Computed values

Compound & Symmetry & System & Theory & Remark & Result \\
\hline
the gas-phase dissociation AlF3(PMe3)⁻ (in loosely held pieces) → AlF2(PMe3) + F⁻ & - & - & ωB97M-V//ωB97X-D3(BJ) & not checked against measurements; the ion is at best metastable; a dipole-bound anion wouldn't show in this basis & energy change on dissociation at 0 K 3.46 eV \\
Si surface vacancy on CrB-structured YSi(001) with mixed Si–Y termination & - & without surface reconstruction & RPBE & not checked against measurements; this ideal face wouldn't be stable in equilibrium & effective formation energy, measured from the perfectly stoichiometric bulk crystal at 300 °C 0.93 eV \\
Cu & No. 225 & stretched along [111], otherwise unconstrained & DFT-r2SCAN & past the first instability in r2SCAN & transverse strain perpendicular to the loading direction and to [1-10] at 12.5% tensile strain -2.1 %; transverse strain perpendicular to the loading direction and to [1-10] at 15% tensile strain -2.4 %; transverse strain perpendicular to the loading direction and to [1-10] at 17.5% tensile strain -2.6 %; transverse strain perpendicular to the loading direction and to [1-10] at 18.1% tensile strain -2.7 %; transverse strain perpendicular to the loading direction and to [1-10] at 18.8% tensile strain -2.7 %; transverse strain perpendicular to the loading direction and to [1-10] at 20% tensile strain -2.8 % \\
CaF2 & No. 225 & lanthanum substitutional on calcium, ground-state structure at each charge state q & DD-r2SCAN & the supercell may bias an open shell's anisotropy; not checked against measurements & (dE_f/dε_∥)_min over orientations, (001) biaxial strain, tension positive, q = 0 -149 meV/%; biaxial strain coefficient of the defect formation energy ((001) plane, tensile positive), highest value over all orientations, charge state 0 -91 meV/%; lowest slope of formation energy vs. tensile strain among defect orientations, uniaxial stress along [110], charge 0 -41 meV/%; strain derivative of the defect formation energy for uniaxial stress along [110] (tensile strain positive), charge state 0, maximum over defect orientations -25 meV/% \\